Q: What does r²SCAN give for Rb2K3AgO2Te (No. 25)?
A: The ε(0) is 7.0.

Task: estimate the PBEsol result for ScCuSSe (No. 156) (remark: doubtful).
Answer: ε(0) 22.9